Formula  Space group  Case  Theory  Remark  ΔEf [eV/atom]  lab value
MgZnAg4Si2S8  Amm2  -  BLYP  doubtful: it includes the strain energy of another functional's geometry  -0.67  -
La3Rh2In2Ga  Amm2  -  DFT-PBEsol  -  -0.63  -
Fe2Al3Si  Fd-3m  -  PET-OMat-S (machine-learned potential)  -  -0.41  -
W2Mo5CrN8  P3m1  -  optB86b-vdW  doubtful: it includes the strain energy of another functional's geometry  -0.57  -
CoAu3Al6  P3m1  -  DFT-r2SCAN  -  -0.41  -
PtNi3Al6  P3m1  -  DFT-PBEsol  -  -0.71  -
BaO2  Cmce  -  r²SCAN+D3(BJ)  -  -2.07  BaO2 (I4/mmm): formation enthalpy -144.22 kcal/mol
YSeF  P63/mmc  -  DFT-HSE06  -  -3.10  -
CsAcS2  R-3m  -  DFT-PBEsol  -  -1.91  -
Sc6ZnAl5  Cmmm  -  DFT-HSE06  doubtful: it includes the strain energy of another functional's geometry  -0.50  -
Y5RuAg4  P4/mmm  -  BEEF-vdW  doubtful: it includes the strain energy of another functional's geometry  -0.33  -
Mg2HfO4  C2/m  -  SevenNet-0 (machine-learned potential)  -  -3.04  -
LiSbF6  R-3  -  PBEsol+D3(BJ)  doubtful: it includes the strain energy of another functional's geometry  -2.56  -
Ga2GeO5  Cmcm  -  DFT-PBEsol  -  -1.86  -
ZrVMoGa4  I-4m2  -  DFT-PBEsol  -  -0.41  -
MgRh4In3  I4/mmm  -  vdW-DF-cx  doubtful: it includes the strain energy of another functional's geometry  -0.49  -
Mg2Al2S3Te2  P-3m1  -  rVV10  -  -1.08  -
V4Al5  I4/mmm  -  DFT-HSE06  doubtful: it includes the strain energy of another functional's geometry  -0.23  -
Mg5Zr4  I4/mmm  -  r²SCAN+rVV10  doubtful: it includes the strain energy of another functional's geometry  0.01  -
ordered Zn4Al0.5Ga0.5  C2/m  -  DFT-PBEsol  -  0.03  -
Sc3Se2S2  C2/m  -  DFT-PBEsol  -  -1.90  -
NbMoS3Se  Cm  sheet, 1 layer  TM  doubtful: it includes the strain energy of another functional's geometry  -0.97  -
Hf4FeSi  P4/mcc  -  DFT-HSE06  doubtful: it includes the strain energy of another functional's geometry  -0.19  -
LaPS  Pnma  -  DFT-PBEsol  -  -1.71  -